Calculated properties

monoclinic MoVPt$_2$Se$_8$ in P2, sheet, N = 2 layers by rVV10 -> ionization potential 5.04 eV
triclinic W$_3$MoSe$_5$Te$_3$ in P1, substitutional Cl on the Te site (next to 3 W), 1 in every 12 substituted by DFT (LDA) -> calculated largest eigenvalue gap in the neighborhood of the Fermi level 0.786 eV, calculated energy gap between occupied and unoccupied states 0.000 eV
Rb$_2$NaMnF$_6$, (100) film, about 12 Å thick, with hydrogen in place of the outermost fluorine by DFT-HSE06 -> E$_{vac}$ − E$_F$ 4.41 eV
ScAl2Si2 in P-3m1, (11-20) surface, 10.3 Å film by DFT-r2SCAN -> E$_{vac}$ − E$_F$ 4.23 eV